Calculated properties

* ZnAg4Pd5 (110) (P4/mmm), 4.0 Å thick film: GGA-PBEsol specific surface energy 1.51 J/m2
* WTaTi (11-20) (P3m1), 4.5 Å thick film: r2SCAN+D3(BJ) specific surface energy 3.03 J/m2
* ordered ZnSe0.5Te0.5 (110) (I-42d), 10.4 Å thick film: Stillinger-Weber (force field) specific surface energy 0.82 J/m2
* Zn2RuSc2 (101) (I4/mmm), 6.3 Å thick film: r²SCAN specific surface energy 1.71 J/m2
* W2Ta3C5 (001) (Immm), 15.5 Å thick film: HSE (remark: doubtful: it includes the strain energy of another functional's geometry) specific surface energy 2.65 J/m2
* Pd4Ag (Immm), (010) surface, 7.8 Å film: PET-OMAD-S (machine-learned potential) specific surface energy 1.61 J/m2
* CoLa2Si (11-20) (R3m), 10.1 Å thick film: GGA-PBEsol specific surface energy 1.06 J/m2
* BaRhPtIn2 (P4/nmm), (100) surface, 7.0 Å film: optB88-vdW (remark: doubtful: it includes the strain energy of another functional's geometry) specific surface energy 1.00 J/m2
* GaSc3Y2N6 (100) (C2/m), 20.6 Å thick film: r²SCAN specific surface energy 0.94 J/m2
* BiCa (110) (P4/mmm), 7.9 Å thick film: LDA (remark: doubtful: it includes the strain energy of another functional's geometry) specific surface energy 0.61 J/m2
* BiSnCuCo (11-20) (P3m1), 8.1 Å thick film: HSE (remark: doubtful: it includes the strain energy of another functional's geometry) specific surface energy 1.07 J/m2
* InY2La (100) (I-4m2), 7.1 Å thick film: vdW-DF-cx (remark: doubtful: it includes the strain energy of another functional's geometry) specific surface energy 1.24 J/m2
* AgZnGaS3 (Cm), (010) surface, 7.6 Å film: r²SCAN specific surface energy 0.41 J/m2
* Ag4AuPd (100) (C2/m), 8.5 Å thick film: r2SCAN+SOC (remark: doubtful: it includes the strain energy of another functional's geometry) specific surface energy 1.12 J/m2
* Bi4Y5S (001) (I4/m), 12.3 Å thick film: HSE (remark: doubtful: it includes the strain energy of another functional's geometry) specific surface energy 0.45 J/m2
* Cu2HfP2 (P-3m1), (10-11) surface, 8.6 Å film: r2SCAN+SOC (remark: doubtful: it includes the strain energy of another functional's geometry) specific surface energy 1.77 J/m2
* PtNbGe (010) (Pnma), 3.9 Å thick film: HSE (remark: doubtful: it includes the strain energy of another functional's geometry) specific surface energy 1.87 J/m2
* MoNbO4 (100) (I-4m2), 7.9 Å thick film: HSE (remark: doubtful: it includes the strain energy of another functional's geometry) specific surface energy 1.17 J/m2
* Ga5Sr (10-10) (P6/mmm), 11.8 Å thick film: r²SCAN specific surface energy 0.72 J/m2
* AlAgZr (010) (Cmcm), 8.0 Å thick film: r2SCAN+SOC specific surface energy 1.49 J/m2
* Tl2MnSnCl6 (R-3), (11-20) surface, 3.7 Å film: r2SCAN+rVV10 (remark: not the ground state; doubtful: it includes the strain energy of another functional's geometry) specific surface energy 0.33 J/m2
* PtRu4Sc5 (101) (P4/mmm), 6.2 Å thick film: r²SCAN specific surface energy 2.27 J/m2
* ScSeS (100) (P2_1), 11.0 Å thick film: MACE-MPA-0 (machine-learned potential) (remark: doubtful: the cells may differ in a second way, such as a distortion that only some of them made, so their differences needn't come from the stated change) specific surface energy 0.52 J/m2
* Nb2Cu3Al (P63/mmc), (10-10) surface, 12.8 Å film: r2SCAN+D3(BJ) (remark: doubtful: it includes the strain energy of another functional's geometry) specific surface energy 2.61 J/m2